Computed values

Crystal	Space group	Functional	Colour CIELAB (L*)	Colour CIELAB (a*)	Colour CIELAB (b*)	Colour CIELAB (C*)
NaIr2Ga2	P4/mbm	r²SCAN	75	1	1	2
HfMnSi	P-62m, hexagonal	r²SCAN	77	0.00	8	8
CaLaPdSi2	C2/m	r²SCAN	71	2	1	2
Ca2AuGa	P21/m, monoclinic	r²SCAN	85	-2	12	12
CaPd8Cu4	I4/mmm, tetragonal	r²SCAN	79	1	3	3
Sc3Zr5	Cmmm	r²SCAN	78	3	3	4
Mg4NiCu3	P4/mmm	r²SCAN	89	-2	-1	2
PdZnIn	I4/mmm, tetragonal	r²SCAN	81	10	11	15